crystal; symmetry; theory; elastic constant C11 [GPa]; elastic constant C12 [GPa]; elastic constant C44 [GPa]
CoPtAl2; Fm-3m; EAM (force field); 86.61; 133.2; 45.00